{"compound": "Pb3ZnSTe2Se", "space_group": "Pm", "method": "HSE03", "computed lowest direct bandgap [eV]": 1.120}
{"compound": "KLiO", "space_group": "Cmce, No. 64", "method": "mBEEF", "volume per atom [Å³/atom]": 14.8}
{"compound": "SiC", "space_group": "Imm2", "method": "PBE0", "computed lowest direct bandgap [eV]": 3.267, "measured": "SiC (cubic, F-43m): smallest direct gap = 6.0 eV (300 K)"}
{"compound": "CdAlInGeSbAs3", "space_group": "P1", "method": "PET-OMat-S (machine-learned potential)", "compression modulus [GPa]": 50}
{"compound": "Sr3Ti2SnO9", "space_group": "P-3m1, No. 164", "system": "-3.6% [11-20] uniaxial strain", "method": "rigid-ion Morse (force field)", "strain energy [meV atom⁻¹]": 13.38, "applied uniaxial stress (σ > 0 for tension) [GPa]": -9.710}
{"compound": "Sn2PtS3Se3", "space_group": "Cm, No. 8", "method": "LDA", "remark": "doubtful: it relaxed to a cell whose proportions differ from the given one's by over 8%", "ΔHf [eV/atom]": -0.51}
{"compound": "SrZnGa4", "space_group": "P6/mmm", "method": "AM05", "ΔHf [eV/atom]": -0.26}
{"compound": "Hf4Au4InGa3", "space_group": "P-43m, No. 215", "system": "at 4 GPa", "method": "AM05", "computed Eg [eV]": 0.52}